We ran PBE on Ta$_{3}$Mo$_{2}$CrN$_{6}$ in C2/m ((001) biaxial strain, ε = -0.75%) and found that its a-axis lattice constant is 14.73 angstrom, its b lattice parameter is 2.879 angstrom, its c-axis lattice parameter is 5.718 angstrom, its theoretical density is 11.92 g/cc, its mean nearest-neighbour distance is 2.155 angstrom and its minimum first-shell distance around N is 2.123 angstrom. When ZrTiCl8 in P2 is calculated with PBE0, the theoretical electronic band gap is 4.5 eV. When LaYGa$_{2}$O$_{6}$ in P$\bar{3}$m1 is calculated with PBE, the elastic stiffness c33 is 216.3 GPa, the elastic stiffness c44 is 91.05 GPa, the VRH Poisson's ratio is 0.329, the longitudinal sound speed in the polycrystalline material is 6.261 km/s, the aggregate shear-wave velocity V$_{S}$ is 3.163 km/s and the elastic Debye temperature θ$_{D}$ is 442.4 K. We ran LDA on monoclinic Mo4SSeTe6 in Pm (+1.5% uniaxial deformation along [010]) and found that its theoretical E$_{g}$ (direct) is 0.812 eV.